Computed values

DFT-HSE06 gives NbMoSiGe (Pmm2) an electronic DOS in a window of about ±0.2 eV centered on the Fermi energy of 0.430 states/eV per atom.
WC gives NbTi$_2$Mo$_5$ (I4/mmm) (in the unit cell of NbW$_2$Mo$_5$) an electronic DOS in a window of about ±0.2 eV centered on the Fermi energy of 1.070 states/eV per atom.
DFT-HSE06 predicts that MgZr3N (Pmmm) (-2.4% uniaxial strain along [100]) has an electronic DOS in a window of about ±0.2 eV centered on the Fermi energy of 0.389 states/eV per atom, an elastic strain energy of 7.648 meV per atom and a uniaxial normal stress (compression negative) of -5.326 GPa.
rev-vdW-DF2 predicts that IrPdGe (P-62m) has an electronic DOS in a window of about ±0.2 eV centered on the Fermi energy of 0.671 states/eV per atom.
DFT (LDA) gives Y$_3$SbBi$_2$ (P$\bar{3}$m1) an electronic DOS in a window of about ±0.2 eV centered on the Fermi energy of 0.155 states/eV per atom.
r2SCAN+SOC predicts that AlAuOSe (Cmme) has an electronic DOS in a window of about ±0.2 eV centered on the Fermi energy of 0.117 states/eV per atom.
WC gives V$_4$CoAg (P4/mmm) (in the unit cell of Ti$_4$CoAg) an electronic DOS in a window of about ±0.2 eV centered on the Fermi energy of 1.521 states/eV per atom, a spin polarisation in the vicinity of the Fermi level of 41.94 % and a max. atomic spin moment m$_s$ of 1.172 Bohr magnetons.
rev-vdW-DF2 predicts that HfMoS$_3$Te (P3m1) ((0001) in-plane biaxial strain of +1.6%) has an electronic DOS in a window of about ±0.2 eV centered on the Fermi energy of 0.364 states/eV per atom, an elastic strain energy of 7.040 meV per atom and a mean in-plane stress σ$_∥$ (positive = tensile) of 3.194 GPa.
DFT-PBEsol gives EuAuGe (P$\bar{6}$m2) (remark: doubtful) an electronic DOS in a window of about ±0.2 eV centered on the Fermi energy of 1.631 states/eV per atom.
DFT-PBEsol gives MnFe$_2$ (Cmcm) ((100) in-plane biaxial strain of +1.2%) an electronic DOS in a window of about ±0.2 eV centered on the Fermi energy of 1.202 states/eV per atom, an elastic strain energy of 5.782 meV per atom and a mean in-plane stress σ$_∥$ (positive = tensile) of 7.517 GPa.
DFT-PBEsol predicts that LaCuSn (P6$_3$mc) (in the unit cell of LaAuSn) has an electronic DOS in a window of about ±0.2 eV centered on the Fermi energy of 0.182 states/eV per atom.
WC predicts that TaMoSi$_2$ (Pmm2) has an electronic DOS in a window of about ±0.2 eV centered on the Fermi energy of 0.547 states/eV per atom and an average Fermi velocity of 4.764 10⁵ m/s.
DFT-HSE06 predicts that Hf$_2$Zr$_2$CN (Cmmm) has an electronic DOS in a window of about ±0.2 eV centered on the Fermi energy of 0.370 states/eV per atom.
DFT-HSE06 predicts that MgTiPdIn (F$\bar{4}$3m) (in the unit cell of MgScPdIn) has an electronic DOS in a window of about ±0.2 eV centered on the Fermi energy of 0.430 states/eV per atom and an average Fermi velocity of 4.930 10⁵ m/s.
WC gives AlB2-type hafnium diboride an electronic DOS in a window of about ±0.2 eV centered on the Fermi energy of 0.099 states/eV per atom.
SG4 predicts that NaCl-type gallium phosphide has an electronic DOS in a window of about ±0.2 eV centered on the Fermi energy of 0.523 states/eV per atom and an average Fermi velocity of 8.378 10⁵ m/s.
AM05 predicts that TiWCu (P4/nmm) has an electronic DOS in a window of about ±0.2 eV centered on the Fermi energy of 0.519 states/eV per atom.
r2SCAN+rVV10 predicts that Zr$_2$Bi (I4/mmm) (in the unit cell of Ti$_2$Bi) has an electronic DOS in a window of about ±0.2 eV centered on the Fermi energy of 0.766 states/eV per atom.
rVV10 gives HfTiSe2Te2 (P2/m) (-1% uniaxial strain along [010]) an electronic DOS in a window of about ±0.2 eV centered on the Fermi energy of 0.309 states/eV per atom, an elastic strain energy of 0.405 meV per atom and a uniaxial normal stress (compression negative) of -0.670 GPa.
DFT-PBEsol gives VZn$_2$Al (P4/mmm) (in the unit cell of NbZn$_2$Al) an electronic DOS in a window of about ±0.2 eV centered on the Fermi energy of 0.377 states/eV per atom and an average Fermi velocity of 4.037 10⁵ m/s.
DFT (LDA) gives Fe$_2$Zn$_2$Ge (P$\bar{3}$m1) an electronic DOS in a window of about ±0.2 eV centered on the Fermi energy of 0.741 states/eV per atom, a spin polarisation in the vicinity of the Fermi level of -16.94 % and a max. atomic spin moment m$_s$ of 1.800 Bohr magnetons.
PBEsol+SOC gives gallium selenide (Fm$\bar{3}$m) an electronic DOS in a window of about ±0.2 eV centered on the Fermi energy of 0.415 states/eV per atom and an average Fermi velocity of 9.867 10⁵ m/s.
DFT-r2SCAN gives CoNiGeSi (Pmc2$_1$) an electronic DOS in a window of about ±0.2 eV centered on the Fermi energy of 0.301 states/eV per atom.
SOGGA predicts that Ti3In (I4/mmm) has an electronic DOS in a window of about ±0.2 eV centered on the Fermi energy of 0.938 states/eV per atom, an average Fermi velocity of 2.412 10⁵ m/s, a free-carrier plasma energy averaged over all directions of 3.205 eV, an ω$_p$ (basal plane) of 3.708 eV, a Drude plasma frequency for light polarized along c of 1.823 eV and a direction-averaged resistivity scaling figure of merit (ρ$_{0λ}$) of 14.67 10⁻¹⁶ Ω m².
DFT-r2SCAN predicts that RhCoP (F$\bar{4}$3m) has an electronic DOS in a window of about ±0.2 eV centered on the Fermi energy of 0.394 states/eV per atom and an average Fermi velocity of 6.748 10⁵ m/s.
optB88-vdW predicts that MgLaCu$_2$ (Fm$\bar{3}$m) ((111) in-plane biaxial strain of +1.2%) has an electronic DOS in a window of about ±0.2 eV centered on the Fermi energy of 0.767 states/eV per atom, an average Fermi velocity of 4.075 10⁵ m/s and a mean in-plane stress σ$_∥$ (positive = tensile) of 0.569 GPa.
SG4 gives Ni$_6$Zn$_2$N (P4/mmm) an electronic DOS in a window of about ±0.2 eV centered on the Fermi energy of 0.729 states/eV per atom.
DFT-HSE06 predicts that Nb$_2$Ru (I4/mmm) has an electronic DOS in a window of about ±0.2 eV centered on the Fermi energy of 0.560 states/eV per atom, an average Fermi velocity of 5.475 10⁵ m/s, a G$_{Hill}$ of 71.52 GPa, a Young's modulus (Voigt–Reuss–Hill average) of 195.1 GPa, a C11 of 338.1 GPa and a C12 of 245.5 GPa.
MS1 gives In$_3$GaNAs$_3$ (R3m) an electronic DOS in a window of about ±0.2 eV centered on the Fermi energy of 0.118 states/eV per atom.
DFT (LDA) predicts that ZrRuFeSn (F$\bar{4}$3m) (+2.4% strain along [110], no Poisson relaxation) has an electronic DOS in a window of about ±0.2 eV centered on the Fermi energy of 0.183 states/eV per atom, an average Fermi velocity of 2.117 10⁵ m/s, an elastic strain energy of 9.009 meV per atom and a uniaxial normal stress (compression negative) of 7.756 GPa.
OFR2 predicts that V$_6$AlZn (Pm$\bar{3}$) has an electronic DOS in a window of about ±0.2 eV centered on the Fermi energy of 1.823 states/eV per atom.
DFT-PBEsol gives Nb$_6$MoPt (Pm$\bar{3}$) an electronic DOS in a window of about ±0.2 eV centered on the Fermi energy of 1.040 states/eV per atom, a G$_{Hill}$ of 81.37 GPa, a Young's modulus (Voigt–Reuss–Hill average) of 216.7 GPa, a C11 of 372.0 GPa, a C12 of 135.4 GPa and a C44 of 63.10 GPa.